[PBE] Hf2VO5 in No. 63: mean atomic volume = 14 Å³ per atom
[r2SCAN] KMgH3 (potassium magnesium hydride) in No. 221: formation energy from the elements = -0.4 eV/atom
[r2SCAN+rVV10] TiICl2 in No. 12: theoretical direct gap Eg^dir = 0.60 eV
[r2SCAN+U] K2FeTcO6 in No. 225: mean atomic volume = 12 Å³ per atom
[r2SCAN] SrRh3Pt2 in No. 191: theoretical E_gap = 0.0 eV
[r2SCAN+rVV10] EuCN2 (europium carbodiimide) in No. 62: formation energy from the elements = -1.0 eV/atom
[r2SCAN] Mn2CoGe2 in No. 51: mean atomic volume = 14 Å³ per atom
[HSE06] AlPO4 (aluminum phosphate) in No. 184: theoretical direct gap Eg^dir = 7.39 eV
[r2SCAN] Cu2IO6 in P21212: mass density = 6.11 g/cm³, decomposition energy (negative if stable) = 30 meV per atom, cohesive energy = 3.33 eV/atom, electronic DOS g(EF) = 0.18 per eV per atom
[r2SCAN+U+rVV10] CdI2-type titanium dichloride: net magnetic moment μ = 0.0 Bohr magnetons per atom
[r2SCAN+rVV10] LiTl2AlF6 in No. 225: theoretical E_gap = 4.8 eV
[PBE] LaBiS3 in No. 62: net magnetic moment μ = 0.0 Bohr magnetons per atom
[PBE] LiGdO2 in No. 166: net magnetic moment μ = 0.0 Bohr magnetons per atom
[PBE] Pt3Cu9Al4 in P-43m: formation energy from the elements = -0.4 eV/atom
[r2SCAN0] Rb3LaBr6 in R3: formation energy from the elements = -2.2 eV/atom
[r2SCAN] Mn3FeCo2As3 in No. 38: net magnetic moment μ = 1.4 Bohr magnetons per atom
[r2SCAN+rVV10] GaIr3Se5 in No. 31: mean atomic volume = 19 Å³ per atom
[G₀W₀@r2SCAN] RuPS in No. 14, start: r²SCAN: minimum direct G0W0 band gap (r2SCAN starting point) = 1.87 eV, energy of the minimum direct gap above Eg in r²SCAN-based G₀W₀ = 0.11 eV
[HSE06] ThIF3 in No. 187: theoretical E_gap = 3.2 eV
[r2SCAN+U] Co2CrAsO6 in No. 146: maximum local magnetic moment = 2.57 μB, μ0M = 0.36 T, min(E_non-FM) − EFM = -22 meV per magnetic atom
[r2SCAN+rVV10] ScAl(OH)6 in No. 148: mean atomic volume = 8 Å³ per atom
[r2SCAN+U] Fe2O3 in Cmc21: mass density = 3.34 g/cm³; vs measured: Fe2O3 (α (hematite), R-3c): density = 5.26 g/cm³
[G₀W₀@r2SCAN] cubic titanium pyrophosphate in No. 205: theoretical minimum direct gap minus fundamental gap from G0W0, excluding exciton binding = 0.03 eV
[r2SCAN+rVV10] Tl2SBr6 in No. 225: net magnetic moment μ = 0.0 Bohr magnetons per atom